First-principles data

With r2SCAN, we obtain for a free-standing (10-10) slab, 0.8 nm thick, of Al3Pt2 (P-3m1, no. 164) (7 atomic layers thick, Al-terminated top and bottom, current in the [1-210] direction at 300 K) (remark: not checked against measurements) a ballistic conductance per width (Fermi level shifted by -0.2 eV) of 3.22 G₀/nm, a ballistic conductance per width (Fermi level shifted by -0.1 eV) of 2.95 G₀/nm, a ballistic conductance per width (Fermi level shifted by +0.1 eV) of 2.51 G₀/nm and a ballistic conductance per width (Fermi level shifted by +0.2 eV) of 3.81 G₀/nm.